Computed values

We ran hybrid DFT (HSE06) on an As dangling bond with one As, one Ga and one In back-bond, its As atom replaced by Se, near the interface of Al2O3 on As-terminated In0.5Ga0.5As(001) (distance from interface 1 0.9 Å, within In0.5Ga0.5As, upper (001) face ending in As and adjoining Al2O3) (remark: one site in one model; this method missed its lab check) and found that its isotropic As-75 hyperfine coupling of the atom with the most spin (charge state -1) is -23.4 MHz.

When a near-interface interstitial H atom in the HfO2-on-GaAs(110) stack (6.2 Å into the GaAs from interface 2, the lower (110) face of GaAs against HfO2, bonded to 1 As + 1 Ga at charge +1, bonded to 1 Ga at charge -1) is calculated with hybrid DFT (HSE06) (remark: one site in one model; this method missed its lab check), the isotropic As-75 hyperfine coupling of the atom with the most spin (charge state 0) is 242.7 MHz.

We ran hybrid DFT (HSE06) on H interstitial near the interface between Al2O3 and As-terminated GaAs(001) (7.3 Å into the GaAs from interface 2, the lower As-terminated (001) face of GaAs against Al2O3, bonded to 1 As + 1 Ga at charge +1, bonded to 1 Ga at charge -1) (remark: one site in one model; this method missed its lab check) and found that its isotropic As-75 hyperfine coupling of the atom with the most spin (charge state 0) is 422.3 MHz.